{"formula": "Ni(CH2CHCH2)(CH2CHCH)–NiSi(010) adsorption system (nickel/silicon surface termination, Miller indices in the b < a < c setting)", "xc": "r2SCAN+rVV10//rev-vdW-DF2", "remark": "the same calculation in rev-vdW-DF2 missed its lab check", "formation energy w.r.t. Ni(s) + CH4(g) + H2(g) [eV]": 4.64}
{"formula": "Sb on Si's site near the interface of SiO2 on Si0.75Ge0.25(001) strained to Si", "case": "1.7 Å into the amorphous SiO2 from interface 1, at a site bonded to 4 O", "xc": "HISS", "remark": "one site in one model; shallow levels aren't counted; includes a wider rearrangement of the stack", "lowest-energy charge state with the Fermi level at the Si0.75Ge0.25 valence band edge [e]": 1, "q(E_F = E_CBM), Si0.75Ge0.25 [e]": -1}
{"formula": "shorted FeCAP made of (001)-oriented Pca21 Hf0.5Zr0.5O2 and W(110) electrodes", "case": "8 cation planes thick, ordered alloy, bcc W strained to fit the film, abrupt single-domain model, polarization counted from cubic fluorite, with 1/2 O removed and 1/2 N added for each outermost cation at its top interface, polarized toward the top interface", "xc": "r2SCAN+rVV10", "remark": "not checked against measurements", "change in the top electron barrier on going from the stoichiometric to the off-stoichiometric interface [eV]": -0.77}
{"formula": "wurtzite ZnO(10-10) surface, hydroxylated to 3.0 terminal OH nm⁻² and 3.0 bridging OH nm⁻², with 3.0 H2O nm⁻²", "case": "reaction O-H* + InMe3 → O-InMe2* + CH4 (first ligand exchange), 1.34 nm² cell", "xc": "r2SCAN+rVV10", "Bader partial charge of the reacting hydrogen atom at the transition state [e]": 0.45, "Bader partial charge of the reacting indium atom at the transition state [e]": 1.40, "Bader partial charge of the reacting carbon atom at the transition state [e]": -0.45}
{"formula": "ZrSiO4", "sg": "I41/amd, tetragonal", "case": "oxygen-site nitrogen, charge +2, spin 1/2, about C1 symmetry, nucleus: Zr with 7 O at 2.02 to 2.45 Å and 1 N at 2.21 Å, 2.21 Å from the atom with the most spin", "xc": "r2SCAN on HSE06 geometries", "remark": "a lower, rearranged state exists; the isotropic part lacks core polarization; in a test radical the isotropic part was over 25% off the all-electron value", "anisotropic component (A∥ − A_iso)/2 of the ⁹¹Zr hyperfine tensor [MHz]": -0.73}
{"formula": "amorphous In-Zn oxide (In:Zn = 2:1)", "case": "In atom (bonded to 6 O; 3.57 Å from the defect) at interstitial H (charge -1; as H on metal; nearest metals In at 1.9 Å, In at 2.0 Å, Zn at 2.5 Å, Zn at 2.8 Å and In at 3.0 Å)", "xc": "LAK on r2SCAN geometries", "remark": "such values missed their lab check, which had only other elements; a learned potential made the glass; usually not the lowest form at this charge", "C_Q(¹¹⁵In) [MHz]": 156}
{"formula": "Li-for-Al substitution at the (10-10) 180° domain wall of wurtzite-structure AlN", "case": "the zigzag inversion boundary IDB*, charge -2, one defect per 185 Å² of wall", "xc": "r2SCAN+rVV10", "remark": "not checked against measurements; uncorrected for its images' field, which can attract the wall", "defect–domain-wall binding energy (positive = attractive) [eV]": 0.266, "abs(ΔE) between the two domains [eV]": 0.000}
{"formula": "a Ge dangling bond (backed by two Ge and one Si) near the interface of SiO2 on relaxed Si0.25Ge0.75(001)", "case": "0.5 Å into the Si0.25Ge0.75 from interface 2, total charge 0, reaction: Ge-H → H in one of that atom's back bonds", "xc": "r2SCAN meta-GGA", "remark": "one path at one site in one model; the same calculation in HSE06 missed its lab check", "activation energy of the forward reaction [eV]": 1.38}